First-principles data

## CaPdO3 [P6322]
PBEsol results
c$_{33}$: 302.5 GPa
c$_{44}$: 49.93 GPa
Poisson's ratio (Voigt–Reuss–Hill average): 0.310
polycrystalline longitudinal sound velocity: 5.902 km/s
transverse elastic wave velocity in the polycrystal: 3.099 km/s
elastic-constant Debye temperature T$_{D}$: 434.6 K

## Zn3InO4 [I-42m]
PBEsol results
c$_{33}$: 155.0 GPa
c$_{44}$: 45.78 GPa
Poisson's ratio (Voigt–Reuss–Hill average): 0.382
polycrystalline longitudinal sound velocity: 5.372 km/s
transverse elastic wave velocity in the polycrystal: 2.349 km/s
elastic-constant Debye temperature T$_{D}$: 336.0 K